Si2=N• dangling bond near the Si3N4/polar GaN interfaces, 5.5 Å into the amorphous Si3N4 from interface 1, the Ga face, (0001), of GaN against Si3N4, total charge 0, reaction: N• + H2 → N-H + H
functional: RPBE
remark: one path at one site in one model; the released atom ends up bonded, not free; not checked against measurements
ΔETS vs. DB⁰ + H2(g): 1.48 eV
final-state energy relative to the isolated neutral dangling bond and gas-phase H2: 0.45 eV
ΔE of reaction, isolated reactants to isolated products: 0.25 eV